Computed values

Formula & Space group & Case & Method & Remark & Result \\
\hline
M'-type YTaO4 & - & (010)-oriented surface, 11.1 Å thick film & DFT-PBE & - & avg. NN distance r_NN 1.972 Å; distance between the top and bottom atomic planes of the slab 10.12 Å; smallest interatomic separation 1.856 Å \\
Al3NO3 & R-3m, no. 166 & neutral aluminum vacancy defect (next to 1 N and 3 O), 28-site supercell & DFT-PBEsol & - & total magnetic moment per cell 3 μ_B \\
InAlSb2 & P3m1, no. 156 & (11-20)-oriented surface, 4.5 Å thick film & DFT-PBEsol & doubtful: it includes the strain energy of another functional's geometry & surface energy σ 0.42 J m⁻² \\
B6N3AsP2 & P31m & - & revPBE & - & theoretical E_gap 0.47 eV \\